Simulation summary

According to HSE06, the (0001) face of YBiO₃ in R3̄, no. 148 (9.8 Å film) has a surface energy of 0.9 J m⁻².

At the r2SCAN+rVV10 level, As substituting for Se in Ag2ZnGeSe4 in I-4 (1 in 16) shows a total magnetization of the cell of 1 μB and a maximum local spin moment of 0.275 μB.

At the HSE12s level, the (100) face of NbFe₄B₂ in Cmmm, no. 65 (5.0 Å film) shows a total magnetic moment per atom of 1.7 μB per atom.

According to r²SCAN, SnGeSi₁₄C₄ in Pm, no. 6 has a theoretical bandgap energy of 0.0 eV.

At the r2SCAN+SOC level, substitutional Au on the Pt site in Nb₇Pt in R3̄m, no. 166 (1 in 4) shows a N(E) within ~0.4 eV of EF of 0.794 states/eV per atom.

At the SevenNet-l3i5 (machine-learned potential) level, Y₃Zn₂Ga in C2/m, no. 12 shows a stiffness matrix element C44 of 19.90 GPa, an isotropic Poisson ratio (VRH) of 0.339, an aggregate compressional wave velocity VP of 4.082 km/s, an isotropic aggregate VS of 2.013 km/s and a Debye temperature from elastic wave velocities of 236.7 K.

According to PBEsol, CsRbCaCl₄ in I4mm, no. 107 has a harmonic average of the effective mass of holes over crystal directions of 2.737 m_e, an isotropic shear modulus μ (Hill approximation) of 7.97 GPa, an E_VRH of 21.15 GPa, a stiffness matrix element C11 of 46.31 GPa and a stiffness matrix element C12 of 5.68 GPa.

According to r2SCAN+rVV10, substitutional Ni on the Hf site (4-fold site) in Hf₃Ge₂ in P4/mbm, no. 127 (1 in 18) has a N(E) within ~0.4 eV of EF of 0.594 states/eV per atom.

According to HSE06, NbVO₅ in P2₁/m, no. 11 has a unit cell dimension a of 4.078 Å, a lattice constant b of 3.690 Å, a lattice constant c of 12.20 Å, a density ρ of 4.050 g/cm³, a ⟨dNN⟩ of 1.747 Å and a β (conventional cell) of 90.54 °.

According to LDA, SrCuBi in R3m has a N(E) within ~0.4 eV of EF of 0.212 states/eV per atom.

According to HSE06, Cs4SrCaMg2Bi4 in I-42m has an effective mass of electrons of 0.13 m_e.

At the PBEsol level, CoAgCu₅ in P1, no. 1 shows a N(E) within ~0.4 eV of EF of 0.659 states/eV per atom and a maximum local spin moment of 1.491 μB.

At the r²SCAN level, the (010) surface of Ti3Pt2NiSi3 in Imm2 (12.2 Å film) shows an EA of 4.1 eV.

According to PBEsol, the (100) face of ZrTiSn in I4/mmm, no. 139 (4.0 Å film) has a N(E) within ~0.2 eV of EF of 1.649 states/eV per atom and a spin polarization near EF of 12.64 %.

According to HSE06, Ca substituting for Mg in SrMg2Rh in Cmcm (1 in 16) has a N(E) within ~0.4 eV of EF of 0.422 states/eV per atom.

At the PBEsol level, orthorhombic BaCu₂S₂ shows a theoretical largest Eg near the Fermi energy of 0.960 eV and a theoretical electronic gap between occupied and empty levels of 0.960 eV. When it is measured, the band gap is 2.3 eV (α).

At the HSE06+D3 level, Mo₂SSe₂Te in Cm, no. 8 shows a volume of 21 Å³/atom.

According to HSE03, neutral interstitial Ge in Ba₉Ge₄O in C2/m, no. 12 (28-atom cell) (remark: doubtful) has a theoretical largest Eg near the Fermi energy of 0.239 eV.

At the PBEsol level, Pt₃Ni₄ in Immm, no. 71 shows an aggregate compressional wave velocity VP of 4.992 km/s, an isotropic aggregate VS of 2.581 km/s and a Debye temperature from elastic wave velocities of 370.4 K.

At the LDA level, the (100) surface of AlGa2N3 in Cmc21 (14.2 Å film) shows an EA of 3.9 eV.

According to HSE06, Sn₂CdS₃ in I4/mmm, no. 139 has a volume of 24 Å³/atom.

According to PBEsol, the (010) face of Pd₄Au₃Sn₂ in C2/m, no. 12 (6.2 Å film) has a work function of 4.8 eV.

At the vdW-DF3-opt1 level, a slab cut parallel to the (101̄0) plane of Ca₂MgRh₃ (about 10 Å thick (on the ordered crystal's own axes), with La for the outermost Ca) shows a theoretical bandgap energy of 0.0 eV.

At the PBEsol level, Sn2GeSi in P-3m1 shows a bulk modulus K of 52 GPa.

According to r2SCAN+D3(BJ), a sheet of InGaSe2 in C2/m (2 layers) has a harmonic average of the effective mass of holes over crystal directions of 3.473 m_e.

At the r²SCAN level, the (112̄0) face of Sr₂AsI in R3̄m, no. 166 (18.2 Å film) shows a theoretical lowest direct bandgap of 1.537 eV.

At the r2SCAN+D3(BJ)-ATM level, the (010) face of TiMoAl₂ in Imm2, no. 44 (6.3 Å film) (remark: doubtful: the average over energy may be far from the value at the Fermi level itself, and can even change the other way) shows a N(E) within ~0.2 eV of EF of 0.706 states/eV per atom.

According to r2SCAN+rVV10, KH₃O₂ in P2₁/c, no. 14 has a theoretical largest Eg near the Fermi energy of 5.079 eV and a theoretical electronic gap between occupied and empty levels of 5.079 eV.

According to MACE-MPA-0 (machine-learned potential), Yb₂CoNi₃Si₄ in C222, no. 21 has an isotropic aggregate VS of 2.777 km/s and a Debye temperature from elastic wave velocities of 372.1 K.

At the PBEsol level, Hf₄NiGe in I422, no. 97 shows a N(E) within ~0.2 eV of EF of 1.153 states/eV per atom, an isotropic shear modulus μ (Hill approximation) of 33.11 GPa, an E_VRH of 91.96 GPa, a stiffness matrix element C11 of 190.3 GPa, a stiffness matrix element C12 of 114.3 GPa and a stiffness matrix element C13 of 125.8 GPa.

At the r²SCAN level, the (110) surface of PdCuZnAl in P4mm (8.6 Å film) shows a N(E) within ~0.2 eV of EF of 0.319 states/eV per atom.

At the rMS-RPBEl level, substitutional Sr on the Ba site in Ba₂AuGa₃Al₄ in P4̄m2, no. 115 (1 in 8) shows a N(E) within ~0.4 eV of EF of 0.334 states/eV per atom.